compound	symmetry	system	functional	remark	result
rutile germania	P4_2/mnm	V_{Ge}, charge 0, spin 1, about Cs symmetry, nucleus: Ge with 6 O at 1.73 to 2.17 Å, 2.96 Å from the atom with the most spin	DD-PBE0 on HSE06 geometries	a lower, rearranged state exists; the state is in doubt; the ground state is unsure; the isotropic part lacks core polarization	isotropic ⁷³Ge hyperfine coupling a 5.99 MHz; axial ⁷³Ge hyperfine coupling b (A∥ = a + 2b) -0.40 MHz
copper dialuminide	I4/mcm	Al randomly substituted for Cu, Cu-site fraction 36%, overall site fraction 11.9/100, no phonons, direction-averaged	r²SCAN + Kubo-Greenwood on PBEsol geometries	not checked against measurements; the extrapolation to zero broadening is over 20% unsure	residual resistivity 10.8 μΩ cm; residual resistivity per defect concentration 0.91 μΩ cm per % of sites